First-principles data

Si1 Sn1 (Fmmm), biaxially strained by +0.8% in the (010) plane by r2SCAN => a 4.194 angstrom, unit-cell parameter b 9.899 angstrom, lattice constant c 11.08 angstrom, theoretical density 4.238 g/cm3, ⟨d_NN⟩ 2.531 angstrom, minimum first-shell coordination distance d_min of Si 2.432 angstrom
Ga2 N1 Sb1 (Pmc2₁), +2.4% [100] uniaxial strain by r2SCAN => a 3.783 angstrom, unit-cell parameter b 6.556 angstrom, lattice constant c 6.102 angstrom, theoretical density 6.040 g/cm3, ⟨d_NN⟩ 2.169 angstrom, minimum first-shell coordination distance d_min of Sb 2.604 angstrom
Ce2O2S (P-3m1) by PBEsol => a 3.900 angstrom, lattice constant c 6.685 angstrom, theoretical density 6.493 g/cm3, ⟨d_NN⟩ 2.452 angstrom; vs expt.: a = 4.004, c = 6.872 Å (A-type rare earth oxide), density = 5990 kg/m³, or 5.99 g/cm³
As1 Nb1 Zr1 (I4/mmm), biaxially strained by +0.8% in the (001) plane by r2SCAN => a 3.937 angstrom, lattice constant c 14.45 angstrom, theoretical density 7.685 g/cm3, ⟨d_NN⟩ 2.771 angstrom, minimum first-shell coordination distance d_min of Nb 2.784 angstrom, largest Nb–ligand distance in the first coordination shell 2.788 angstrom
MgPb2S2Se (I4/mmm), at 2 GPa by PBEsol => a 4.051 angstrom, lattice constant c 17.05 angstrom, theoretical density 6.906 g/cm3, ⟨d_NN⟩ 2.702 angstrom, minimum first-shell coordination distance d_min of Mg 2.549 angstrom, largest Mg–ligand distance in the first coordination shell 2.864 angstrom
Al2 Ga2 N3 P1 (P3m1), biaxially strained by +0.8% in the (0001) plane by r2SCAN => a 3.324 angstrom, lattice constant c 10.80 angstrom, theoretical density 4.281 g/cm3, ⟨d_NN⟩ 1.965 angstrom, minimum first-shell coordination distance d_min of Ga 1.969 angstrom, largest Ga–ligand distance in the first coordination shell 2.201 angstrom
PdAl2 (Fm-3m) by r2SCAN => a 5.900 angstrom, theoretical density 5.187 g/cm3, ⟨d_NN⟩ 2.555 angstrom, d_min(Pd–any atom) 2.555 angstrom
Ni1 Ti2 (I4/mmm), biaxially strained by +1.2% in the (001) plane by r2SCAN => a 3.028 angstrom, lattice constant c 9.544 angstrom, theoretical density 5.862 g/cm3, ⟨d_NN⟩ 2.615 angstrom, minimum first-shell coordination distance d_min of Ti 2.615 angstrom, largest Ti–ligand distance in the first coordination shell 3.271 angstrom